DFT results

formula  symmetry  system  functional  remark  magnetization M [Bohr magnetons per atom]
Fe3Co2Ni  P-3m1  -  DFT-PBE  -  2.1
beta-NiMn  -  -  DFT-PBEsol  -  2.2
orthorhombic LiFeF4  Cmmm  -  DFT-PBE  not the ground state  0.8
Bi2RuCoO6  C2/m  at 3 GPa  DFT-r2SCAN  doubtful  0.4